First-principles data

* diamond cubic Si [Fd-3m], Ge on Si's site next to interstitial H, charge 0, spin 1/2, about C3v symmetry, nucleus: Si with 4 Si at 2.35 to 2.36 Å, 5.75 Å from the atom with the most spin, mean of 3 alike: r2SCAN on HSE06 geometries (remark: this charge is never the stable one; probably depends on the cell's size) Voronoi spin population of the atom 0.003 electrons